Calculated properties

r2SCAN + SOC predicts that SrTeO3·H2O in P2_1/c has a valence-band spin splitting of 0.00 meV, a coefficient α of the SOC-induced valence-band spin splitting of 0.00 eV Å, a spin splitting ΔCB of 0.00 meV and a conduction band spin splitting parameter αc of 0.00 eV Å.
r2SCAN + SOC predicts that TlInF4 in C2/c has a valence-band spin splitting of 0.00 meV, a coefficient α of the SOC-induced valence-band spin splitting of 0.00 eV Å, a spin splitting ΔCB of 0.00 meV and a conduction band spin splitting parameter αc of 0.00 eV Å.
r2SCAN + SOC gives CdCl2·H2O in Cmcm a valence-band spin splitting of 0.00 meV, a coefficient α of the SOC-induced valence-band spin splitting of 0.00 eV Å, a spin splitting ΔCB of 0.00 meV and a conduction band spin splitting parameter αc of 0.00 eV Å.
r2SCAN + SOC gives Y4Ga2O9 in Pbcn a valence-band spin splitting of 0.00 meV, a coefficient α of the SOC-induced valence-band spin splitting of 0.00 eV Å, a spin splitting ΔCB of 0.00 meV and a conduction band spin splitting parameter αc of 0.00 eV Å.
r2SCAN + SOC gives BaCa2Sb2 in P-3m1 a valence-band spin splitting of 0.00 meV, a coefficient α of the SOC-induced valence-band spin splitting of 0.00 eV Å, a spin splitting ΔCB of 0.00 meV and a conduction band spin splitting parameter αc of 0.00 eV Å.
r2SCAN + SOC predicts that Fr3Ca2Cl7 in I4/mmm has a valence-band spin splitting of 0.00 meV, a coefficient α of the SOC-induced valence-band spin splitting of 0.00 eV Å, a spin splitting ΔCB of 0.00 meV and a conduction band spin splitting parameter αc of 0.00 eV Å.
r2SCAN + SOC predicts that MgAuF5 in P-1 has a valence-band spin splitting of 0.00 meV, a coefficient α of the SOC-induced valence-band spin splitting of 0.00 eV Å, a spin splitting ΔCB of 0.00 meV and a conduction band spin splitting parameter αc of 0.00 eV Å.
r2SCAN + SOC predicts that CsKCd2As2 in P4mm has a valence-band spin splitting of 0.00 meV, a spin splitting ΔCB of 0.00 meV and a conduction band spin splitting parameter αc of 0.13 eV Å.
r2SCAN + SOC predicts that NaCaYCl6 in P-31c has a valence-band spin splitting of 0.00 meV, a coefficient α of the SOC-induced valence-band spin splitting of 0.00 eV Å, a spin splitting ΔCB of 0.00 meV and a conduction band spin splitting parameter αc of 0.00 eV Å.
r2SCAN + SOC gives Cs3CaHg2F9 in P-3m1 a valence-band spin splitting of 0.00 meV, a coefficient α of the SOC-induced valence-band spin splitting of 0.00 eV Å, a spin splitting ΔCB of 0.00 meV and a conduction band spin splitting parameter αc of 0.00 eV Å.
r2SCAN + SOC predicts that Ba2HgF6 in Immm has a valence-band spin splitting of 0.00 meV, a coefficient α of the SOC-induced valence-band spin splitting of 0.00 eV Å, a spin splitting ΔCB of 0.00 meV and a conduction band spin splitting parameter αc of 0.00 eV Å.
r2SCAN + SOC gives silver(I) tellurite in C2/m a valence-band spin splitting of 0.00 meV, a coefficient α of the SOC-induced valence-band spin splitting of 0.00 eV Å, a spin splitting ΔCB of 0.00 meV and a conduction band spin splitting parameter αc of 0.00 eV Å.